{"formula": "amorphous indium zinc oxide with an atomic In:Zn ratio of 1:2", "case": "Zn atom (bonded to 5 O; 3.85 Å from the defect) at an O vacancy holding one H (charge +1; as H on metal; the missing O was bonded to 3 Zn; nearest metals Zn at 1.7 Å, Zn at 1.8 Å, Zn at 2.7 Å, Zn at 2.9 Å and Zn at 3.2 Å)", "xc": "r²SCAN", "remark": "such values missed their lab check; a learned potential made the glass", "⁶⁷Zn NQCC (C_Q) [MHz]": 11.4, "asymmetry η_Q of the quadrupole coupling tensor": 0.85}
{"formula": "amorphous indium zinc oxide with an atomic In:Zn ratio of 1:3", "case": "Zn atom (bonded to 3 O; to 4 O without the defect; 4.00 Å from the defect) at an O vacancy holding one H (charge +1; as H on metal; the missing O was bonded to 1 In and 3 Zn; nearest metals In at 1.8 Å, Zn at 2.1 Å, Zn at 2.2 Å, Zn at 2.2 Å and In at 3.3 Å)", "xc": "HSE06 on r²SCAN geometries", "remark": "such values missed their lab check; a learned potential made the glass", "⁶⁷Zn NQCC (C_Q) [MHz]": 42.2}
{"formula": "amorphous gallium zinc oxide with an atomic Ga:Zn ratio of 1:5", "case": "Zn atom (bonded to 4 O; 2.83 Å from the defect) at interstitial H (charge -1; as a hydroxyl; nearest metals Zn at 2.4 Å, Zn at 2.5 Å, Zn at 2.6 Å, Zn at 2.6 Å and Zn at 2.8 Å)", "xc": "LAK on r²SCAN geometries", "remark": "such values missed their lab check; a learned potential made the glass; it may ionize in a larger cell; metals trap two of the electrons, and in HSE06 such forms are almost never as stable as charge +1; includes a lasting rearrangement of the glass", "⁶⁷Zn NQCC (C_Q) [MHz]": -27.3}
{"formula": "amorphous In-Ga-Zn oxide (In:Ga:Zn = 2:1:2)", "case": "Zn atom (bonded to 4 O; 3.40 Å from the defect) at interstitial H (charge -1; as H on metal; nearest metals Ga at 1.6 Å, Ga at 1.9 Å, Zn at 3.1 Å, In at 3.1 Å and Ga at 3.4 Å)", "xc": "r²SCAN", "remark": "such values missed their lab check; a learned potential made the glass; usually not the lowest form at this charge; includes a lasting rearrangement of the glass", "⁶⁷Zn NQCC (C_Q) [MHz]": 34.5, "asymmetry η_Q of the quadrupole coupling tensor": 0.20}
{"formula": "amorphous indium gallium zinc oxide with an atomic ratio of In:Ga:Zn = 1:3:2", "case": "Zn atom (bonded to 5 O; 3.68 Å from the defect) at an O vacancy holding one H (charge +1; as H on metal; the missing O was bonded to 2 In, 1 Ga and 1 Zn; nearest metals In at 2.0 Å, Zn at 2.1 Å, In at 2.4 Å, Ga at 3.0 Å and Ga at 3.3 Å)", "xc": "LAK on r²SCAN geometries", "remark": "such values missed their lab check; a learned potential made the glass", "⁶⁷Zn NQCC (C_Q) [MHz]": 27.6}
{"formula": "amorphous indium gallium zinc oxide with an atomic ratio of In:Ga:Zn = 3:2:1", "case": "Zn atom (bonded to 5 O at 1.91 to 2.22 Å), defect-free, quenched sample 7", "xc": "LAK on r²SCAN geometries", "remark": "such values missed their lab check; a learned potential made the glass", "⁶⁷Zn NQCC (C_Q) [MHz]": 21.9}
{"formula": "amorphous indium zinc oxide with an atomic In:Zn ratio of 1:5", "case": "Zn atom (bonded to 4 O at 1.93 to 2.01 Å), defect-free, quenched sample 5", "xc": "LAK on r²SCAN geometries", "remark": "such values missed their lab check; a learned potential made the glass", "⁶⁷Zn NQCC (C_Q) [MHz]": -14.5}
{"formula": "amorphous indium gallium zinc oxide with an atomic ratio of In:Ga:Zn = 1:2:1", "case": "Zn atom (bonded to 4 O; 3.79 Å from the defect) at an O vacancy holding two H (charge +2; as one H on metal and a hydroxyl; the missing O was bonded to 2 In, 1 Ga and 1 Zn; nearest metals Zn at 2.0 Å, In at 2.2 Å, In at 2.3 Å, Ga at 2.5 Å and In at 3.4 Å)", "xc": "LAK on r²SCAN geometries", "remark": "such values missed their lab check; a learned potential made the glass", "⁶⁷Zn NQCC (C_Q) [MHz]": 41.5}
{"formula": "amorphous gallium zinc oxide with an atomic Ga:Zn ratio of 5:1", "case": "Zn atom (bonded to 4 O; 3.41 Å from the defect) at an O vacancy (charge 0; the missing O was bonded to 2 Ga and 1 Zn; nearest metals Ga at 1.4 Å, Ga at 1.6 Å, Zn at 2.3 Å, Ga at 2.8 Å and Ga at 3.2 Å)", "xc": "LAK on r²SCAN geometries", "remark": "such values missed their lab check; a learned potential made the glass", "⁶⁷Zn NQCC (C_Q) [MHz]": 45.7}
{"formula": "amorphous gallium zinc oxide with an atomic Ga:Zn ratio of 1:2", "case": "Zn atom (bonded to 3 O; 2.13 Å from the defect) at an O vacancy holding two H (charge +2; as one H on metal and a hydroxyl; the missing O was bonded to 4 Zn; nearest metals Zn at 1.8 Å, Zn at 1.9 Å, Zn at 2.1 Å, Zn at 2.4 Å and Zn at 3.4 Å)", "xc": "HSE06 on r²SCAN geometries", "remark": "such values missed their lab check; a learned potential made the glass", "⁶⁷Zn NQCC (C_Q) [MHz]": 47.1}
{"formula": "amorphous Ga-Zn oxide (Ga:Zn = 2:1)", "case": "Zn atom (bonded to 5 O at 2.03 to 2.17 Å), defect-free, quenched sample 3", "xc": "LAK on r²SCAN geometries", "remark": "such values missed their lab check; a learned potential made the glass", "⁶⁷Zn NQCC (C_Q) [MHz]": 18.8}
{"formula": "amorphous indium gallium zinc oxide with an atomic ratio of In:Ga:Zn = 5:1:3", "case": "Zn atom (bonded to 4 O; to 5 O without the defect; 2.23 Å from the defect) at an O vacancy holding two H (charge +2; as one H on metal and a hydroxyl; the missing O was bonded to 2 In, 1 Ga and 1 Zn; nearest metals In at 2.2 Å, Zn at 2.2 Å, In at 2.3 Å, Ga at 2.3 Å and In at 3.4 Å)", "xc": "LAK on r²SCAN geometries", "remark": "such values missed their lab check; a learned potential made the glass", "⁶⁷Zn NQCC (C_Q) [MHz]": 42.1}
{"formula": "amorphous indium zinc oxide with an atomic In:Zn ratio of 2:1", "case": "Zn atom (bonded to 4 O; to 5 O without the defect; 3.71 Å from the defect) at an O vacancy holding one H (charge +1; as H on metal; the missing O was bonded to 4 In; nearest metals In at 2.1 Å, In at 2.2 Å, In at 2.4 Å, In at 2.8 Å and Zn at 3.7 Å)", "xc": "r²SCAN", "remark": "such values missed their lab check; a learned potential made the glass; the structure isn't a minimum in HSE06", "⁶⁷Zn NQCC (C_Q) [MHz]": 30.7, "asymmetry η_Q of the quadrupole coupling tensor": 0.26}
{"formula": "amorphous indium gallium zinc oxide with an atomic ratio of In:Ga:Zn = 1:1:2", "case": "Zn atom (bonded to 4 O at 1.91 to 2.01 Å), defect-free, quenched sample 8", "xc": "LAK on r²SCAN geometries", "remark": "such values missed their lab check; a learned potential made the glass", "⁶⁷Zn NQCC (C_Q) [MHz]": 44.0}
{"formula": "amorphous indium gallium zinc oxide with an atomic ratio of In:Ga:Zn = 1:3:6", "case": "Zn atom (bonded to 4 O at 1.95 to 2.05 Å), defect-free, quenched sample 7", "xc": "LAK on r²SCAN geometries", "remark": "such values missed their lab check; a learned potential made the glass", "⁶⁷Zn NQCC (C_Q) [MHz]": 18.9}
{"formula": "amorphous indium gallium zinc oxide with an atomic ratio of In:Ga:Zn = 1:4:1", "case": "Zn atom (bonded to 4 O; 2.86 Å from the defect) at an O vacancy holding one H (charge +1; as H on metal; the missing O was bonded to 1 In, 2 Ga and 1 Zn; nearest metals Ga at 1.8 Å, In at 2.3 Å, Ga at 2.8 Å, Zn at 2.9 Å and Zn at 3.2 Å)", "xc": "r²SCAN", "remark": "such values missed their lab check; a learned potential made the glass", "⁶⁷Zn NQCC (C_Q) [MHz]": 23.8, "asymmetry η_Q of the quadrupole coupling tensor": 0.61}
{"formula": "amorphous In-Ga-Zn oxide (In:Ga:Zn = 2:3:1)", "case": "Zn atom (bonded to 3 O; to 4 O without the defect; 2.92 Å from the defect) at an O vacancy (charge 0; the missing O was bonded to 2 Ga and 1 Zn; nearest metals Ga at 0.9 Å, Ga at 2.0 Å, Zn at 2.2 Å, Zn at 2.9 Å and Ga at 3.2 Å)", "xc": "r²SCAN", "remark": "such values missed their lab check; a learned potential made the glass; includes a lasting rearrangement of the glass", "⁶⁷Zn NQCC (C_Q) [MHz]": 46.4, "asymmetry η_Q of the quadrupole coupling tensor": 0.11}
{"formula": "amorphous indium gallium zinc oxide with an atomic ratio of In:Ga:Zn = 1:1:4", "case": "Zn atom (bonded to 4 O; 3.14 Å from the defect) at interstitial H (charge -1; as a hydroxyl; nearest metals Zn at 2.5 Å, Zn at 2.7 Å, Zn at 2.8 Å, Zn at 2.8 Å and Ga at 3.0 Å)", "xc": "r²SCAN", "remark": "such values missed their lab check; a learned potential made the glass; metals trap two of the electrons, and in HSE06 such forms are almost never as stable as charge +1; the sign means little, as η is near 1", "⁶⁷Zn NQCC (C_Q) [MHz]": -13.2, "asymmetry η_Q of the quadrupole coupling tensor": 0.93}
{"formula": "amorphous gallium zinc oxide with an atomic Ga:Zn ratio of 1:1", "case": "Zn atom (bonded to 4 O at 1.90 to 2.09 Å), defect-free, quenched sample 6", "xc": "r²SCAN with semicore states", "remark": "such values missed their lab check; a learned potential made the glass", "⁶⁷Zn NQCC (C_Q) [MHz]": 19.2}
{"formula": "amorphous indium gallium zinc oxide with an atomic ratio of In:Ga:Zn = 5:1:6", "case": "Zn atom (bonded to 4 O; 2.27 Å from the defect) at interstitial H (charge -1; as a hydroxyl; nearest metals Zn at 2.3 Å, Zn at 2.4 Å, Zn at 2.5 Å, In at 2.9 Å and Zn at 2.9 Å)", "xc": "HSE06 on r²SCAN geometries", "remark": "such values missed their lab check; a learned potential made the glass; it may ionize in a larger cell; metals trap two of the electrons, and in HSE06 such forms are almost never as stable as charge +1; includes a lasting rearrangement of the glass", "⁶⁷Zn NQCC (C_Q) [MHz]": 8.3}
{"formula": "a-InGaZnO₄ obtained at a quenching rate of 3 K ps⁻¹", "case": "Zn atom (bonded to 5 O at 1.96 to 2.25 Å), defect-free, quenched sample 6", "xc": "r²SCAN with semicore states", "remark": "such values missed their lab check; a learned potential made the glass", "⁶⁷Zn NQCC (C_Q) [MHz]": 12.0}
{"formula": "amorphous indium gallium zinc oxide with an atomic ratio of In:Ga:Zn = 2:1:3", "case": "Zn atom (bonded to 4 O at 1.93 to 2.05 Å), defect-free, quenched sample 5", "xc": "r²SCAN with semicore states", "remark": "such values missed their lab check; a learned potential made the glass", "⁶⁷Zn NQCC (C_Q) [MHz]": 22.8}